| compound | space group | method | lightness (L*) | CIELAB a* | CIELAB b* (+ yellow, − blue) | C* |
|---|---|---|---|---|---|---|
| La₂ZnAl₃ | P6₃/mmc | r2SCAN | 83 | -2 | -1 | 3 |
| La₂RuRh₃Si₄ | P-4m2 | r2SCAN | 72 | 1 | 2 | 2 |
| Y₃RhIn₃Ge₂ | P-62m | r2SCAN | 76 | 2 | -3 | 4 |
| BaIrSn | C2/m | r2SCAN | 73 | 0.00 | 3 | 3 |
| ErPdCu₄ | F-43m | r2SCAN | 76 | 4 | -6 | 7 |
| Mg₂RhAg | Fm-3m | r2SCAN | 81 | 4 | 13 | 14 |
| LaScNi₂As₂ | P-3m1 | r2SCAN | 74 | -3 | 3 | 4 |
| Y₃Al₃Si₂ | Cmcm | r2SCAN | 77 | 1 | 1 | 2 |